Calculated properties

F_i in amorphous InGaZnO$_4$ with a low mass density of 4.75 g/cm³, at a site where it rests at charge -1 as a fluoride ion, with F bonded to Zn at 1.95 Å, In at 2.25 Å, Fermi level at the conduction band minimum, against ½F2 | DD-PBE0 (remark: a learned potential made the glass; not checked against measurements; one site in one model) | defect formation energy E^f[X^q] for q = -1: -3.68 eV
Mo(PF3)4 adsorbed on Mo/Si-terminated tetragonal MoSi2(110) | RPBE//rev-vdW-DF2 (remark: the same calculation in rev-vdW-DF2 missed its lab check) | formation energy w.r.t. Mo(s) + HF(g) + PH$_3$(g) + H$_2$(g): -5.26 eV
Ru(CH$_3$NC(CH$_3$)NCH$_2$)(ads) on Ru(10-15) | optB88-vdW//rev-vdW-DF2 (remark: the same calculation in rev-vdW-DF2 missed its lab check) | formation energy w.r.t. Ru(s) + CH$_4$(g) + NH$_3$(g) + H$_2$(g): 2.74 eV
cyclic adsorbate cyclo[C(CHCH$_3$)CHCH(O)CHCHCH] on a Mo(111) slab | r2SCAN+rVV10//rev-vdW-DF2 (remark: the same calculation in rev-vdW-DF2 missed its lab check) | formation energy E$_f$ with respect to gaseous CH$_4$, H$_2$O and H$_2$: 6.15 eV
CHNH2 adsorbed on Si-terminated C54-TiSi2(111) | RPBE//rev-vdW-DF2 (remark: the same calculation in rev-vdW-DF2 missed its lab check) | formation energy E$_f$ with respect to gaseous CH$_4$, NH$_3$ and H$_2$: 2.00 eV
substitutional fluorine impurity (F_O) in an amorphous oxide of In and Ga in the atomic ratio 1:2, at an O site originally bonded to Ga at 1.93 Å, Ga at 1.95 Å, Ga at 1.97 Å, In at 2.15 Å, Fermi level at the conduction band minimum, against ½F2 and ½O2 | DD-PBE0 (remark: a learned potential made the glass; not checked against measurements; one site in one model; may include the glass's own relaxation; the ion has left its site, so it's more like an interstitial near a neutral vacancy) | defect formation energy E^f[X^q] for q = -1: -0.01 eV
Ta(CH3)(NH2)Cl2 adsorbed on N-terminated ε-TaN(10-11) | rev-vdW-DF2 (remark: this method missed its lab check; some starts fell apart, so it may be short-lived) | ΔE$_f$ (vs. Ta(s), CH$_4$(g), HCl(g), NH$_3$(g), H$_2$(g)): -5.15 eV
substitutional chlorine impurity (Cl_O) in an amorphous oxide of In and Ga in the atomic ratio 3:1, at an O site originally bonded to Ga at 1.84 Å, Ga at 1.88 Å, In at 2.18 Å, Fermi level at the conduction band minimum, against ½Cl2 and ½O2 | r2SCAN meta-GGA (remark: a learned potential made the glass; not checked against measurements; one site in one model; the ion has left its site, so it's more like an interstitial near a neutral vacancy; in a larger cell the conduction band may take its electrons) | defect formation energy E^f[X^q] for q = -1: 3.68 eV
cyclo[C(CHCH)CCHCHCH] adsorbed on Ir(211) | RPBE//rev-vdW-DF2 (remark: the same calculation in rev-vdW-DF2 missed its lab check) | formation energy (reference species: CH$_4$(g), H$_2$(g)): 8.77 eV
Rh(CH3C(O)CHC(CH2)O)(acac)2 adsorbed on Rh(211), acac: acetylacetonate | r2SCAN+rVV10//rev-vdW-DF2 (remark: the same calculation in rev-vdW-DF2 missed its lab check; the slab's lower magnetic state isn't used) | formation energy w.r.t. Rh(s) + CH$_4$(g) + H$_2$O(g) + H$_2$(g): 13.71 eV
cyclo-C(CC)CCHCHCH adsorption structure on CoAl(110) with Al/Co surface termination | rev-vdW-DF2 (remark: this method missed its lab check) | formation energy (reference species: CH$_4$(g), H$_2$(g)): 8.62 eV
Ni(Me-amd) adsorbed on Al/Ni-terminated NiAl(110) precovered with 12.8 Al per nm², 0.94 nm² cell, Me-amd: N,N'-dimethylacetamidinate | optB88-vdW//rev-vdW-DF2 (remark: the same calculation in rev-vdW-DF2 missed its lab check on clean surfaces) | formation energy w.r.t. Ni(s) + CH$_4$(g) + NH$_3$(g) + H$_2$(g): 2.00 eV | change in adsorbate binding energy from the clean surface (positive = weakened, negative = strengthened): -1.68 eV
Al adatom on W(110) | rev-vdW-DF2 (remark: this method missed its lab check) | formation energy referenced to solid Al: -0.61 eV
Hf(NH$_2$)Cl on Hf/N-terminated HfN(100) | r2SCAN+rVV10//rev-vdW-DF2 (remark: the same calculation in rev-vdW-DF2 missed its lab check; the program warned about an electronic state) | formation energy w.r.t. Hf(s) + HCl(g) + NH$_3$(g) + H$_2$(g): -3.76 eV
single water molecule introduced into a-In$_2$O$_3$ (remaining whole or reacting to form two -OH groups), at a site beside a void where it rests at charge 0 as two hydroxyls, with O bonded to In at 2.14 Å, In at 2.21 Å, In at 2.64 Å, and O bonded to In at 2.25 Å, In at 2.29 Å, In at 2.30 Å, Fermi level at the conduction band minimum, against water vapour | HISS (remark: a learned potential made the glass; not checked against measurements, and a related check on crystals missed; without dispersion; one site in one model; includes a lasting rearrangement of the glass) | defect formation energy E^f[X^q] for q = 0: -1.50 eV
interstitial H near the interface of amorphous Al2O3 on amorphous InGaZnO4, 4.7 Å into the amorphous InGaZnO4 from interface 1, bonded to 1 O at charge +1, bonded to 1 In + 1 Zn at charge -1, Fermi level at the VBM of amorphous InGaZnO4, against H2 molecules | HISS (remark: one site in one model; includes a wider rearrangement of the stack; not converged with the cell's size; not checked against measurements) | E^f (q = +1): -4.10 eV